Simulation summary

* gas-phase abstraction Co(EtCp)2 + H → Co(cyclo[C(CH2CH2)CHCHCHCH])(EtCp) + H2: ωB97X-D3(BJ) newly formed H–H bond length in the second product 0.76 Å, bond order (Mayer) of the H-H bond created in the second product 1.00
* the reaction AlH3I* → AlH3* + I* on Al-terminated D023-ZrAl3(110): optB88-vdW//rev-vdW-DF2 (remark: the same calculation in rev-vdW-DF2 missed its lab check) transition-state energy relative to the adsorbed reactant 0.07 eV
* Al<sub>3</sub>O<sub>3</sub>N (amorphous), one Kr atom, at rest in the lowest-energy site of one cell, centered 1.05 Å from the nearest atom of the pristine glass, shortest contact Kr–Al 2.58 Å: r2SCAN+rVV10 (remark: a learned potential made the glass; bonds of the glass change) q<sub>Bader</sub>(Kr) -0.04 e, maximum atomic displacement of the glass 2.09 Å, strain energy stored in the glass 1.26 eV, residual strain energy after gas removal 1.06 eV
* gaseous CFClI, name: chlorofluoroiodomethyl radical: G0W0@ωB97X-D3(BJ)//ωB97X-D3(BJ) (remark: not checked against measurements) BE of occupied level 7 (levels counted from the highest, degeneracies grouped) 13.9 eV, BE of occupied level 8 (levels counted from the highest, degeneracies grouped) 16.8 eV, BE of occupied level 9 (levels counted from the highest, degeneracies grouped) 17.2 eV, BE of occupied level 10 (levels counted from the highest, degeneracies grouped) 17.7 eV, BE of occupied level 11 (levels counted from the highest, degeneracies grouped) 17.9 eV, BE of occupied level 12 (levels counted from the highest, degeneracies grouped) 21.0 eV
* gas-phase reaction Ru(dmpd)2 + Si(NH2)4 → Ru(dmpd)(NH2) + Si(NH2)3(CH(C(CH2)(CH3))2), second reactant: a molecular model of an amino group; surface modeled: silicon nitride; dmpd: 2,4-dimethylpentadienyl: PW6B95-D3(BJ)//ωB97X-D3(BJ) (remark: not checked against measurements; the saddle lies below the separated products; another of the model's groups binds in the highest saddle, which may lie too low; a lower saddle may exist) singlet TS enthalpy relative to isolated reactants (T = 298 K) 173.9 kJ mol⁻¹
* adsorbate-free Cu(100), O atom (bonded to C, and to 2 Cu of the surface; one of 2 alike) of intact adsorbed Mo(CO)6, adsorbed at an areal density of 0.99/nm²: RPBE ΔSCF on r2SCAN+rVV10 geometries (remark: its lab check passed, but had no case like this; at best metastable, as a reacted form is lower) BE(O 1s) relative to the Fermi edge with single-line experimental calibration 531.29 eV
* an intermediate of the gas-phase oxidative addition RhCp + PH3 → RhH(PH2)Cp, triplet, with both the old and the new bonds: ωB97X-D3(BJ) r_P–H (bond cleaved in the reaction) 1.62 Å, Mayer bond order (MBO) of the P–H bond cleaved during the reaction 0.60, distance between the Rh and P atoms that become bonded in the reaction 2.27 Å, Mayer bond order of the new Rh–P bond made by the reaction 0.79, distance between the Rh and H atoms that become bonded in the reaction 1.70 Å, Mayer bond order of the new Rh–H bond made by the reaction 0.39
* clean (010) face of orthorhombic NiSi (Pnma, shortest axis b), C atom (bonded to H and 2 C, and to Si of the surface; one of 2 alike) of intact adsorbed CpH, adsorbed at an areal density of 0.89/nm²: RPBE ΔSCF on r2SCAN+rVV10 geometries (remark: not checked against measurements; the thin slab distorts; the surface is metastable, as it has a lower form) core-level C 1s binding-energy shift (relative to C bonded to H and 2 C in gaseous CpH, C-C 1.35 to 1.49 Å, after adding the adsorbate-free surface's work function) -1.39 eV
* gas-phase reaction Mo(N(CH3)2)4 + C6H5OH → Mo(OC6H5)(N(CH3)2)3 + HN(CH3)2, second reactant: a molecular model of a phenolic hydroxyl; surface modeled: an oxidised carbon mask, or a resist: ωB97X-D3(BJ) S(TS) − S(separated reactants) at 298 K and 1 bar on the singlet spin surface -189.6 J/(mol K), ZPVE term in the enthalpy barrier for the singlet channel with respect to infinitely separated reactants -2.1 kJ mol⁻¹
* amorphous In-Ga-Zn-O (In:Ga:Zn = 3:1:1), Zn atom (bonded to 4 O; 3.17 Å from the defect) at an O vacancy (charge 0; the missing O was bonded to 2 In and 2 Zn; nearest metals In at 1.6 Å, In at 1.8 Å, Zn at 2.3 Å, Zn at 2.5 Å and Zn at 3.2 Å): r²SCAN (remark: not checked against measurements; a learned potential made the glass; includes a lasting rearrangement of the glass; with the core hole its sign may differ) Zn 1s BE shift (initial state only) vs. mean Zn BE of the defect-free film 0.67 eV, initial-state Zn 1s core-level binding energy shift relative to the same atom in the defect-free structure 0.14 eV
* bare monoclinic HfO2(-111), surface Hf atom (bonded to 6 O, and to Cl of the adsorbate; 1.4 Å below the adsorbate-free surface's top heavy atom; Hf-O 2.10 to 2.19 Å, Hf-adsorbate Cl 2.67 Å) beside the adsorbed product of the step SiCl3* → SiCl2* + Cl* (earlier: Si2Cl6 dissociates at its bond to SiCl3; SiCl3 = trichlorosilyl), coverage 0.76 per nm²: PBEsol ΔSCF on r2SCAN+rVV10 geometries (remark: its lab check passed, but had no case like this; the product may have lower forms; less sure for a transition metal in a compound) hafnium 4f7/2 core-electron binding energy shift (ΔCEBE) from the same level in the substrate 0.43 eV
* the reaction H2* → 2 H* on Si-terminated tetragonal WSi2(112) precovered with 12.1 O per nm², 1.24 nm² cell: optB88-vdW//rev-vdW-DF2 (remark: the same calculation in rev-vdW-DF2 missed its lab check on clean surfaces' barriers; the barrier may be too high, as the path starts above the reactants' lowest state; the surface itself rearranges; the layer rearranges into a higher form than its reference, and a lower one may exist; may include a further rebuilding of the surface) transition-state energy referenced to the vapour-phase reactant 0.88 eV, E<sub>TS</sub>(covered) − E<sub>TS</sub>(clean), both relative to the gas phase 0.25 eV
* amorphous In-Ga-Zn-O (In:Ga:Zn = 1:2:1), O atom (bonded to 2 In, 1 Ga and 1 Zn; 2.23 Å from the defect) at interstitial H (charge -1; as a hydroxyl; nearest metals Zn at 2.2 Å, Ga at 2.2 Å, In at 2.7 Å, Zn at 2.8 Å and Ga at 3.1 Å): r²SCAN (remark: such values missed their lab check; a learned potential made the glass; metals trap two of the electrons, and in HSE06 such forms are almost never as stable as charge +1; the sign means little, as η is near 1) ¹⁷O quadrupole coupling C_Q (eQV_zz/h) 2.52 MHz, quadrupolar asymmetry parameter η<sub>Q</sub> 0.96
* cubic cobalt disilicide (CoSi<sub>2</sub>) in Fm-3m, no. 225, interstitial Be (Be<sub>i</sub>) diffusion: r²SCAN net Bader charge of the Be atom in the transition state 1.59 e, transition-state beryllium magnetic moment 0 μ_B, relaxation volume at the saddle point 9.8 Å^3, shortest Be–Co separation in the transition-state geometry 2.02 Å, shortest Be–Si separation in the transition-state geometry 2.07 Å
* a single Mg adatom at a B step (with a triangular microfacet) of Zn(0001): transition-state theory on r2SCAN+rVV10 (remark: this method missed its lab check on barriers) jump rate per path parallel to the step at its foot, 25 °C 4e+09 s⁻¹, jump rate per path parallel to the step at its foot, 100 °C 1.5e+10 s⁻¹, jump rate per path parallel to the step at its foot, 250 °C 7.1e+10 s⁻¹
* *NiI<sub>2</sub> → *NiI + *I on NiAl(100) (Al-terminated): harmonic transition-state theory on r2SCAN+rVV10//rev-vdW-DF2 (remark: the same calculation in rev-vdW-DF2 missed its lab check on barriers) log10 k<sub>f</sub>(200 °C) in s⁻¹ 11.6, log10 k<sub>f</sub>(300 °C) in s⁻¹ 11.7, log10 k<sub>f</sub>(400 °C) in s⁻¹ 11.8, 300 °C reverse rate constant per site at unit coverages, log10(k/s⁻¹) 10.6